Simulation summary

SrNiAl₂ (space group Cmcm)
functional: r²SCAN
density ρ: 3.99 g/cm³
signed distance to the hull of all other phases (positive above): 22 meV/atom
cohesive energy of the solid: 3.85 eV atom⁻¹
DOS at the Fermi level: 0.49 per eV per atom

LaHgGa (space group P63mc)
functional: r²SCAN
density ρ: 8.97 g/cm³
signed distance to the hull of all other phases (positive above): 14 meV/atom
cohesive energy of the solid: 3.10 eV atom⁻¹
DOS at the Fermi level: 0.07 per eV per atom